According to r2SCAN-L, ordered Sn$_{0.5}$Si$_{0.5}$O$_2$ (P6$_3$) (remark: doubtful: the cell and its end members may not have kept one structure) has a mixing enthalpy with respect to P6322 SiO$_2$ and P6322 SnO$_2$ of 9.703 meV atom⁻¹.